DFT results

monoclinic hafnium(IV) oxide (P21/c), S substituting for O (S_O), charge +3, spin 1/2, on the O site with 3 Hf at a mean 2.08 Å, about C1 symmetry, nucleus: O with 3 Hf at 2.06 to 2.15 Å, 2.53 Å from the atom with the most spin
functional: r²SCAN on HSE06 geometries
remark: this charge is never the stable one
nuclear quadrupole coupling constant of ¹⁷O: 1.22 MHz
Voronoi spin population of the atom: 0.093 electrons

elemental lithium (Fm-3m), J ∥ [10-1] on (111), single crystal, Fuchs-Sondheimer-type diffuse surfaces with p = 0
functional: r²SCAN + a Boltzmann size-effect model
remark: not checked against measurements
square-wire resistivity at 295 K and 5 nm linewidth: 26.3 μΩ·cm
square-wire resistivity at 295 K and 10 nm linewidth: 17.7 μΩ·cm
square-wire resistivity at 295 K and 20 nm linewidth: 13.2 μΩ·cm

InGaZnO4 (P2/m), interstitial F next to interstitial H, Ga and Zn ordered in rows, charge 0, C1 symmetry, local vibrational mode: the 6th highest of 6
functional: r²SCAN
remark: its lab check passed, but had no case like this
harmonic vibrational frequency: 756 cm⁻¹
ω_harm (defect H → D): 710 cm⁻¹
harmonic vibrational frequency with ¹⁸O substituted for ¹⁶O at an O site 0.97 Å from the defect H atom: 726 cm⁻¹

(0001) face of beta-Si3N4 bearing 6.0 NH2 and 6.0 NH species per square nanometre, N atom (in C4H15HfN4; bonded to 2 C and Hf; one of 2 alike) of the adsorbed product of the step N-Hf(NMe2)3* + N2H4 → N-Hf(NMe2)2(NHNH2)* + HNMe2 (earlier: Hf(NMe2)4 binds at N-H and loses NMe2 as HNMe2), at a coverage of 0.67/nm²
functional: HSE06 ΔSCF on r²SCAN+rVV10 geometries
remark: its lab check passed, but had no case like this; the product may have lower forms
N 1s XPS peak position on a binding-energy scale zeroed at the adsorbate-free surface's vacuum level and calibrated with one measured line: 401.23 eV
ΔEB(N 1s) relative to the substrate line: 0.80 eV

the gas-phase reaction HfF → Hf + F
functional: a collision-limit estimate on r²SCAN-D4//PBE0-D3(BJ)
remark: not checked against measurements; spin-orbit coupling is treated only roughly; the program warned about an electronic state
log₁₀ of the upper-bound high-pressure-limit rate coefficient in s⁻¹ at 200 °C: -56.5
log₁₀ of the upper-bound high-pressure-limit rate coefficient in s⁻¹ at 300 °C: -44.0
log₁₀ of the upper-bound high-pressure-limit rate coefficient in s⁻¹ at 400 °C: -35.2

gaseous CuC10H19N2 in the saturated vapor over solid Cu2(C10H19N2)2 (C10H19N2 has SMILES CC(C)(C)N=C1CCC(C)(C)[N-]1), molecular solid, space group: P21/c, formula units per primitive cell: 2
functional: PBE0-D4//rev-vdW-DF2
remark: the same calculation in rev-vdW-DF2 missed its lab check on differences between like compounds; melting and decomposition are ignored; this method overstates metal-organics' vapor pressures, on average over tenfold; a very soft mode may overstate the entropy and pressure
vapour-phase mole fraction at the temperature where the vapour pressure reaches 1 Torr: 2.6e-19

SiO2(101) surface (α-cristobalite) bearing 4.9 OH/nm² as single silanols, reaction O-SiMe3* + SiH2Cl2 → O-SiH2Cl* + SiMe3Cl (inhibitor's displacement; following O-H* + SiMe3(NMe2) → O-SiMe3* + HNMe2; the grafted Si is bonded to one O of the surface), in-plane supercell area 1.63 nm²
functional: ωB97M-V//r²SCAN+rVV10
remark: not checked against measurements; other bonds change too
energy of reaction between isolated reactants and isolated products: 0.03 eV
product-complex energy relative to the separated reactants (products adsorbed, not yet desorbed): -0.37 eV
energy cost of desorbing the gaseous product from the surface: 0.40 eV

zinc-blende Ge0.5Si0.5, B substituting for Ge (B_Ge), Δμi = 0 for all elements, relative to the elemental phases
functional: rev-vdW-DF2 with HSE06 band edges
remark: not checked against measurements
formation energy ΔEf with the Fermi level at the center of the bandgap: 0.12 eV
lowest-formation-energy charge state at midgap: -1 e

elemental silicon, Hf interstitial (Hf_i), charge +2, spin 1, about C3v symmetry, nucleus: Si with 4 Si at 2.33 to 2.36 Å, 4.85 Å from the atom with the most spin, mean of 3 alike
functional: HSE
remark: the ground state is unsure; the isotropic part lacks core polarization
²⁹Si isotropic hyperfine coupling constant: -10.8 MHz
A_dip(²⁹Si) (A∥ = A_iso + 2A_dip): -0.57 MHz

hydroxylated monoclinic ZrO2(-111), with 4.5 bridging OH per nm², reaction C6H6N* + H2 → aniline + H* at a full inhibitor layer of aniline (bound by aniline + OH* → C6H6N* + H2O; 2.3 per nm²), 1.33 nm² cell, gas at 10 Pa
functional: transition-state theory on optB88-vdW//r²SCAN+rVV10
remark: r2SCAN+rVV10 missed its lab check on layers' densities and losses; with estimated vibrations
log10 of the site-normalised net rate (s⁻¹) at 150 °C, parallel reactions not considered: -15.1
log10 of the site-normalised net rate (s⁻¹) at 250 °C, parallel reactions not considered: -10.7
log10 of the site-normalised net rate (s⁻¹) at 350 °C, parallel reactions not considered: -7.8
log10 of the site-normalised net rate (s⁻¹) at 450 °C, parallel reactions not considered: -5.7

Mo substituting for Si at the (114)[1-10] symmetric tilt grain boundary in C11b MoSi2, one antisite atom per 0.81 nm²
functional: RPBE
remark: not checked against measurements; the fracture surfaces are metastable
segregation energy at the free surface minus that at the interface per antisite atom (both negative if bound), with the antisite atom in its as-cleaved surface site: 1.21 eV

formation of AlF2* and CH3CH(CH2)CH3* from Al(CH3CH(CH2)CH3)F2* on the Al-terminated γ-TiAl(110) slab
functional: RPBE//rev-vdW-DF2
activation energy from the adsorbed reactant: 0.58 eV
transition-state energy referenced to the vapour-phase reactant: -0.58 eV